| Formula | Case | Functional | Remark | Uncorrected ΔEox (stoichiometric → oxidised interface, vs. O₂ at 0 K) [eV per O added] |
|---|---|---|---|---|
| short-circuited TiN(111)/Pca2_1-Hf₀.₅Zr₀.₅O₂(001)/TiN(111) heterostructure with each electrode terminated by its Ti plane | 8 cation planes thick, ordered alloy, rock-salt TiN strained to fit the film, abrupt single-domain model, polarization counted from cubic fluorite, with 1 O added for each outermost cation at its top interface, polarized away from the top interface | spin-polarized r2SCAN+rVV10 on geometries relaxed without spin | not checked against measurements; the film became distorted at an interface; the reference film became distorted at an interface; includes any change in the interface's reconstruction | -5.26 |